First-principles data

B3NP2 [Imm2] by GW (G₀W₀@HSE06) → calculated smallest direct gap 2.305 eV
Ti2NbAu [Fm-3m] by DFT-HSE06 → bulk modulus 162 GPa
InTaO4 (indium tantalate) [Cmmm], (001) in-plane biaxial strain of +1.5% by DD-RSH-CAM → calculated smallest direct gap 4.995 eV
ScTa3Zr2 [P-62m], on the lattice of ScHf3Zr2 by DFT-HSE06 → calculated band gap 0.00 eV
YNbN2 [P63/mmc], (0001) in-plane biaxial strain of +4.5% by PET-OMAD-S (machine-learned potential) → energy relative to the unstrained cell 68.77 meV/atom, mean in-plane stress, positive in tension 19.35 GPa
Ti3Nb3Al2C4 [P-3m1] by DFT-PBEsol → bulk modulus 188 GPa
ordered Mg0.5Hg0.5SnAs1.5P0.5 [P1], (001) in-plane biaxial strain of +1.5% by DFT-PBEsol → energy relative to the unstrained cell 2.394 meV/atom, mean in-plane stress, positive in tension 0.940 GPa
Sr2NiAuP2 [P-6m2] by HISS → elastic constant C33 113.5 GPa, elastic constant C44 37.46 GPa, Poisson's ratio (Hill average) 0.368, longitudinal speed of sound in a polycrystal 4.130 km/s, transverse speed of sound in a polycrystal 1.885 km/s, elastic Debye temperature 227.6 K
ordered Hg0.8Zn0.2Se0.4Te0.6 [Imm2], +1.5% [001]/[010] shear strain by DFT-PBEsol → calculated band gap 0.00 eV
SrHfO3 [Cmcm], -1.5% biaxial strain in the (001) plane by MACE-MPA-0+D3(BJ) (machine-learned potential) → energy relative to the unstrained cell 5.603 meV/atom, mean in-plane stress, positive in tension -4.537 GPa
ScTaP [P4/nmm] by DFT-PBEsol → energy of formation -0.99 eV per atom
AuCuCl6 [R-3] by HISS → calculated smallest direct gap 1.432 eV, hole mass (harmonic mean over directions) 0.788 m_e
ordered Ga0.5Al0.5P0.75As0.25 [P3m1] by DFT (LDA) → calculated band gap 1.08 eV
Ga3NPSb [P1] by PET-OMat-S (machine-learned potential) → volume 19.7 Å³ per atom
ordered Hf1.5Ti1.5In [C222] by HISS → volume 20.0 Å³ per atom
PbGe5 [P3m1] by DFT (LDA) → elastic constant C33 126.8 GPa, elastic constant C44 36.09 GPa, Poisson's ratio (Hill average) 0.236, longitudinal speed of sound in a polycrystal 4.165 km/s, transverse speed of sound in a polycrystal 2.448 km/s, elastic Debye temperature 279.0 K
TiNi2Pb [Fm-3m], lattice fixed to that of TiNi2Sn by OFR2 → density of states within about 0.2 eV of the Fermi level 0.598 states/eV per atom, mean Fermi velocity 3.440 10⁵ m/s, largest spin moment on one atom 0.000 μB
PtPdSe4 [C2/m], (100) in-plane biaxial strain of -1.5% by rVV10 → lowest optical phonon at the zone centre (negative if imaginary) 82.75 cm⁻¹
PdO2 (palladium dioxide) [R-3m] by optPBE-vdW → shear modulus (Hill average) 36.08 GPa, Young's modulus (Hill average) 91.53 GPa, elastic constant C11 269.1 GPa, elastic constant C12 75.23 GPa, elastic constant C13 23.28 GPa
Mg2ZnO3 [P-3m1] by DD-r2SCANH → calculated smallest direct gap 6.675 eV
Sc4As3Se [Cmmm] by DFT-r2SCAN → lattice constant a 7.745 Å, lattice constant b 10.93 Å, lattice constant c 3.866 Å, density 4.906 g/cm³, mean distance to the nearest neighbour 2.714 Å
ordered Zn0.25Hg0.75S0.75Se0.25 [R3m] by r2SCAN50+SOC → calculated smallest direct gap 2.506 eV
Mg2GeSiN4 [I-4] by AK13 (remark: doubtful) → hole mass (harmonic mean over directions) 1.680 m_e
1T-HfSe2 [P-3m1] by r2SCAN+rVV10 → density 7.384 g/cm³, mean distance to the nearest neighbour 2.669 Å, lattice constant a 3.751 Å, lattice constant c 6.207 Å, mean distance from the Hf site to its 6 nearest neighbours 2.669 Å [experimental value: density = 7.46 g/cm³, a = 3.741 Å (CdI2 type)]
Sc4TiO8 [C2/m], (010) in-plane biaxial strain of +1.5% by DFT-PBEsol (remark: without LO-TO splitting) → top optical phonon 690 cm⁻¹
RbNa2As [Fm-3m] by vdW-DF3-opt1 → calculated smallest direct gap 0.504 eV
CsAcSSe [R3m] by DFT-PBEsol → energy of formation -1.82 eV per atom
CuCNSe [R3m], lattice fixed to that of CuCNS by DFT-PBEsol (remark: without LO-TO splitting) → top optical phonon 2251 cm⁻¹
ordered Sn0.25Si0.25Ge0.5 [P-4m2] by HSEsol → calculated band gap 0.56 eV
YBiCu2O4 [P-6m2], 2 + 2 superlattice by DFT-HSE06 → density 6.257 g/cm³, mean distance to the nearest neighbour 1.952 Å, lattice constant a 3.598 Å, lattice constant c 23.16 Å, mean distance from Y to its 6 nearest neighbours 2.303 Å, mean distance from Bi to its 6 nearest neighbours 2.373 Å
NbRhCo4 [F-43m] by DFT (LDA) → net moment 0.75 μB per atom
CsScS2O8 [P-3m1] by PBE0-1/3+SOC → calculated smallest direct gap 7.974 eV